## Se4 Sn1 Zr1, atomically thin sheet
HSE06 hybrid DFT results
computed band-gap energy: 0.4 eV

## C2 Ge2 Si3 Sn1 [Pm], +2.4% shear strain between [001] and [010]
r2SCAN meta-GGA results
total energy per atom referenced to zero strain: 1.910 meV per atom
shear stress: 1.608 GPa

## Hf1 S4 W1 [P$\bar{6}$m2], on the lattice of WMoS4
PBE+D3(BJ) results
DOS within ~0.2 eV of E$_F$: 0.153 states/eV per atom

## α-alane (aluminum hydride), -2% uniaxial strain along [0001]
DFT-LDA results
lowest ω$_{opt}$(Γ) (< 0 if imaginary): 275.8 cm^-1

## F1 Nb1 P1 [P$\bar{6}$m2]
r2SCAN meta-GGA results
remark: doubtful: it includes the strain energy of another functional's geometry
E$_{form}$: -1.1 eV per atom

## NaMnNbO4 [P4322]
r2SCAN meta-GGA results
largest on-site spin moment: 4.480 μ_B

## tantalum pentoxide [Pmm2]
DFT (PBE) results
conduction-band effective mass: 0.57 m₀

## fcc nickel
DFT (PBE) results
elastic constant C$_{11}$: 269.3 GPa
elastic constant C$_{12}$: 153.8 GPa
elastic constant C$_{44}$: 128.2 GPa
ν$_H$: 0.292
isotropic aggregate V$_P$: 5.990 km/s
shear sound speed (polycrystalline): 3.248 km/s
lab value: C11 = 246.5 GPa (cubic, single crystal, 298 K), C12 = 147.3 GPa (fcc), C44 = 124.7 GPa (fcc), Poisson's ratio = 0.31 (fcc), longitudinal speed of sound = 5814 m/s (polycrystal, hard), transverse speed of sound = 2.96 km/s (293 K, isotropic solid)

## C2 Mo3 N4 Ti3 [P$\bar{3}$m1]
r2SCAN meta-GGA results
DOS within ~0.4 eV of E$_F$: 0.432 states/eV per atom

## Al3 Ga2 In1 P6 [Pm]
DFT (PBEsol) results
ε(0): 12

## Ag2 La1 [P6/mmm]
r2SCAN meta-GGA results
volume per atom: 25 A^3/atom

## yttrium niobate [P$\bar{4}$m2]
HSE06@PBE results
computed band-gap energy: 3.8 eV
lab value: YNbO4 (C2/c): band gap = 4.1 eV